Calculated properties

| compound | symmetry | system | method | remark | result |
|---|---|---|---|---|---|
| tetragonal PtRhCo₈ | No. 83 | - | MS1 | - | density of states N(E) averaged over approximately E_F ± 0.2 eV 0.718 states/eV per atom; spin polarisation in the vicinity of the Fermi level -51.09 %; largest local magnetic moment (spin contribution) 1.898 μ_B |
| orthorhombic TiMnIrPt | No. 47 | - | GGA-PBEsol | - | density of states N(E) averaged over approximately E_F ± 0.2 eV 0.880 states/eV per atom; mean Fermi velocity ⟨v_F⟩ 3.717 10⁵ m/s; spin polarisation in the vicinity of the Fermi level -29.07 %; largest local magnetic moment (spin contribution) 2.567 μ_B; atomic orbital magnetic moment (most magnetic element) 0.069 μ_B; G_VRH 123.2 GPa |
| ZrTi2MoZn2 | Cmmm | +3% uniaxial strain along [001], other dimensions held | r²SCAN+SOC | - | density of states N(E) averaged over approximately E_F ± 0.2 eV 0.892 states/eV per atom; energy relative to the unstrained structure 8.362 meV per atom; uniaxial stress σ (positive in tension) 5.094 GPa |
| tetragonal V₂B | No. 140 | at a pressure of 20 GPa | WC | - | density of states N(E) averaged over approximately E_F ± 0.2 eV 0.582 states/eV per atom |
| tetragonal TaTiRu₃Co₃ | No. 115 | - | r²SCAN+rVV10 | - | density of states N(E) averaged over approximately E_F ± 0.2 eV 1.125 states/eV per atom |
| Heusler Ni₂CuSn | - | +2% uniaxial strain parallel to [110] | optB88-vdW | - | density of states N(E) averaged over approximately E_F ± 0.2 eV 0.590 states/eV per atom; mean Fermi velocity ⟨v_F⟩ 5.727 10⁵ m/s; energy relative to the unstrained structure 0.863 meV per atom; uniaxial stress σ (positive in tension) 0.720 GPa |
| orthorhombic BaMg₅Ni₂ | No. 71 | - | GGA-PBEsol | - | density of states N(E) averaged over approximately E_F ± 0.2 eV 0.605 states/eV per atom |
| hexagonal Pt₂Ge | No. 194 | - | GGA-PBEsol | - | density of states N(E) averaged over approximately E_F ± 0.2 eV 0.530 states/eV per atom |
| Ti3VTe6 | R-3 | - | r²SCAN+rVV10 | - | density of states N(E) averaged over approximately E_F ± 0.2 eV 0.460 states/eV per atom; spin polarisation in the vicinity of the Fermi level 65.32 %; largest local magnetic moment (spin contribution) 2.513 μ_B |
| tetragonal MoNiCuAl | No. 99 | - | vdW-DF-cx | - | density of states N(E) averaged over approximately E_F ± 0.2 eV 0.511 states/eV per atom; mean Fermi velocity ⟨v_F⟩ 4.599 10⁵ m/s |
| monoclinic AgCuCd₄ | No. 12 | - | HSE | - | density of states N(E) averaged over approximately E_F ± 0.2 eV 0.193 states/eV per atom |
| orthorhombic Ni₂AgCu₄ | No. 44 | - | vdW-DF3-opt2 | - | density of states N(E) averaged over approximately E_F ± 0.2 eV 0.564 states/eV per atom |
| In3GaAs3P | P4/mmm | - | r²SCAN | - | density of states N(E) averaged over approximately E_F ± 0.2 eV 0.522 states/eV per atom |
| tetragonal MgNbPt₂ | No. 123 | - | TPSS | - | density of states N(E) averaged over approximately E_F ± 0.2 eV 0.388 states/eV per atom |
| trigonal PdTe₂ | No. 164 | - | r²SCAN+SOC | - | density of states N(E) averaged over approximately E_F ± 0.2 eV 0.475 states/eV per atom; mean Fermi velocity ⟨v_F⟩ 5.921 10⁵ m/s |
| rhombohedral Ta₂WB₆ | No. 166 | +1% uniaxial strain parallel to [11-20] | vdW-DF-C09 | - | density of states N(E) averaged over approximately E_F ± 0.2 eV 0.372 states/eV per atom |
| tetragonal Sc₄CoAg₃ | No. 123 | uniaxial strain ∥ [001]: +3.6%, transverse dimensions constant | EV93 | - | density of states N(E) averaged over approximately E_F ± 0.2 eV 0.847 states/eV per atom; spin polarisation in the vicinity of the Fermi level 2.92 %; largest local magnetic moment (spin contribution) 1.012 μ_B |
| trigonal LaTiNi₂Ge₂ | No. 164 | +3% (0001) biaxial strain | WC | - | density of states N(E) averaged over approximately E_F ± 0.2 eV 0.731 states/eV per atom |
| cubic Ba₂IrN₆ | No. 225 | at the lattice parameters of Ba₂IrO₆ | GGA-PBEsol | - | density of states N(E) averaged over approximately E_F ± 0.2 eV 1.111 states/eV per atom |
| hexagonal NbS | No. 187 | (0001) biaxial strain, ε_∥ = +2.25%, ε_⊥ = 0 | rSCAN | - | density of states N(E) averaged over approximately E_F ± 0.2 eV 0.661 states/eV per atom; mean Fermi velocity ⟨v_F⟩ 5.316 10⁵ m/s |
| Fe5Te4 | I4/m | - | HSE | - | density of states N(E) averaged over approximately E_F ± 0.2 eV 0.217 states/eV per atom; spin polarisation in the vicinity of the Fermi level 54.24 %; largest local magnetic moment (spin contribution) 2.979 μ_B |
| hexagonal AsSe | No. 194 | at a pressure of 4.5 GPa | vdW-DF-C09 | doubtful | density of states N(E) averaged over approximately E_F ± 0.2 eV 0.597 states/eV per atom |
| rhombohedral Ge₇Si₂C | No. 160 | at a pressure of 3 GPa | GFN1-xTB (tight binding) | - | density of states N(E) averaged over approximately E_F ± 0.2 eV 0.096 states/eV per atom |
| monoclinic ordered Zr₀.₅Ti₀.₅Se₂ | No. 10 | (001) biaxial strain, ε_∥ = -3%, ε_⊥ = 0 | r²SCAN+D3(BJ) | - | density of states N(E) averaged over approximately E_F ± 0.2 eV 0.139 states/eV per atom; energy relative to the unstrained structure 13.36 meV per atom; mean biaxial stress (tension positive) -3.222 GPa |
| tetragonal Hf₅Os₄Co | No. 123 | -1.5% (001) biaxial strain | PBEsol+SOC | doubtful | density of states N(E) averaged over approximately E_F ± 0.2 eV 0.459 states/eV per atom |
| 2H-NbSe₂ | No. 194 | -1% uniaxial strain parallel to [11-20] | rVV10 | - | density of states N(E) averaged over approximately E_F ± 0.2 eV 1.000 states/eV per atom; energy relative to the unstrained structure 0.796 meV per atom; uniaxial stress σ (positive in tension) -1.145 GPa |
| Br | Immm | - | DFT-LDA | - | density of states N(E) averaged over approximately E_F ± 0.2 eV 0.463 states/eV per atom; mean Fermi velocity ⟨v_F⟩ 10.31 10⁵ m/s |
| orthorhombic BaIr₂Cd₅ | No. 71 | at the lattice parameters of BaIr₂In₅ | r²SCAN | - | density of states N(E) averaged over approximately E_F ± 0.2 eV 0.410 states/eV per atom |
| tetragonal AlW₇ | No. 123 | - | TPSS | - | density of states N(E) averaged over approximately E_F ± 0.2 eV 0.569 states/eV per atom |
| orthorhombic TiHf₂TaSi₄ | No. 47 | uniaxial strain ∥ [100]: +1.5%, transverse dimensions constant | r²SCAN | - | density of states N(E) averaged over approximately E_F ± 0.2 eV 0.488 states/eV per atom; energy relative to the unstrained structure 2.799 meV per atom; uniaxial stress σ (positive in tension) 3.815 GPa |
| trigonal Sc₂C | No. 164 | - | DFT-LDA | - | density of states N(E) averaged over approximately E_F ± 0.2 eV 0.936 states/eV per atom; mean Fermi velocity ⟨v_F⟩ 2.085 10⁵ m/s |
| Tl2WF6 | P-3m1 | - | GGA-PBEsol | - | density of states N(E) averaged over approximately E_F ± 0.2 eV 1.655 states/eV per atom; G_VRH 4.60 GPa; modulus of elasticity (Hill average) 13.07 GPa; C11 32.32 GPa; C12 27.50 GPa; C13 25.36 GPa |